DFT results

GFN1-xTB (tight binding) gives TiO2-II (Pbcn) (-0.8% uniaxial strain along [001]) a lowest optical phonon at the zone centre (negative if imaginary) of 140.9 cm⁻¹.
PBEsol gives CdZnS₂ (#186) a lowest optical phonon at the zone centre (negative if imaginary) of 35.06 cm⁻¹.
SevenNet-l3i5 (machine-learned potential) predicts that Mn6IrFeN2 (Fm-3m) has a lowest optical phonon at the zone centre (negative if imaginary) of -37.66 cm⁻¹.
PBE+D3(BJ) predicts that trigonal Te (#152) (at 8 GPa) (remark: doubtful) has a lowest optical phonon at the zone centre (negative if imaginary) of 54.85 cm⁻¹.
PBE predicts that GaAlN₂ (#160) (+3% biaxial strain in the (0001) plane) has a lowest optical phonon at the zone centre (negative if imaginary) of 181.1 cm⁻¹.
PET-MAD-S 1.6 (machine-learned potential) gives NaBiSe₂ (#166) (on the lattice of AgBiSe2) a lowest optical phonon at the zone centre (negative if imaginary) of 77.34 cm⁻¹.
SevenNet-l3i5 (machine-learned potential) predicts that BaAg₂ZrTe₄ (#35) (+2% uniaxial strain along [100]) has a lowest optical phonon at the zone centre (negative if imaginary) of 25.30 cm⁻¹.
GFN1-xTB (tight binding) gives Al4As3Sb (Cm) a lowest optical phonon at the zone centre (negative if imaginary) of -28.69 cm⁻¹.
MACE-MPA-0 (machine-learned potential) predicts that CsTiOSe (#25) has a lowest optical phonon at the zone centre (negative if imaginary) of 47.98 cm⁻¹.
PBE predicts that BaCaNI (#25) has a lowest optical phonon at the zone centre (negative if imaginary) of 26.10 cm⁻¹.
PET-OMat-S+D3(BJ) (machine-learned potential) gives Zn₂CdO₃ (#36) (+2% biaxial strain in the (001) plane) a lowest optical phonon at the zone centre (negative if imaginary) of 77.18 cm⁻¹.
PET-OMat-S (machine-learned potential) predicts that Hf2Nb3N5 (P-6m2) has a lowest optical phonon at the zone centre (negative if imaginary) of 79.84 cm⁻¹.
LDA predicts that Mg₂SSe (#156) has a lowest optical phonon at the zone centre (negative if imaginary) of 69.28 cm⁻¹.
PET-OMat-S (machine-learned potential) gives AuSbS2 (R-3m) a lowest optical phonon at the zone centre (negative if imaginary) of 54.77 cm⁻¹.
SevenNet-0 (machine-learned potential) gives Zn₃Bi₂ (#224) a lowest optical phonon at the zone centre (negative if imaginary) of -46.07 cm⁻¹.
PBEsol gives LaLuO₃ (#194) a lowest optical phonon at the zone centre (negative if imaginary) of 57.81 cm⁻¹, a mean electronic relative permittivity of 4.279, a long-wavelength refractive index (mean over directions) of 2.068 and a birefringence (extraordinary less ordinary index) of -0.036.
PBE predicts that cubic perovskite CsCaCl3 (Pm-3m) (+3% biaxial strain in the (110) plane, other dimensions held) has a lowest optical phonon at the zone centre (negative if imaginary) of 26.40 cm⁻¹.
EAM (force field) predicts that FePt3Co2 (Pmmm) has a lowest optical phonon at the zone centre (negative if imaginary) of 33.67 cm⁻¹.
PET-OMat-S (machine-learned potential) gives BaPd2Bi2 (P4/mmm) a lowest optical phonon at the zone centre (negative if imaginary) of 11.85 cm⁻¹.
LDA predicts that rutile SnO₂ (+3% uniaxial strain along [001], other dimensions held) has a lowest optical phonon at the zone centre (negative if imaginary) of 85.74 cm⁻¹.
CHGNet 0.3.0+D3(BJ) (machine-learned potential) gives Sc₂AlN₃ (#164) (-1.6% uniaxial strain along [0001]) a lowest optical phonon at the zone centre (negative if imaginary) of 120.3 cm⁻¹.
PBE gives ZnHgTe₂ (#160) (+2% biaxial strain in the (0001) plane, other dimensions held) a lowest optical phonon at the zone centre (negative if imaginary) of 29.73 cm⁻¹.
MACE-MPA-0 (machine-learned potential) predicts that Ga₂SbAs (#156) has a lowest optical phonon at the zone centre (negative if imaginary) of 51.06 cm⁻¹.
PET-OMat-S (machine-learned potential) predicts that NiAs-type ScTe (#194) (+2% biaxial strain in the (0001) plane) has a lowest optical phonon at the zone centre (negative if imaginary) of 113.3 cm⁻¹.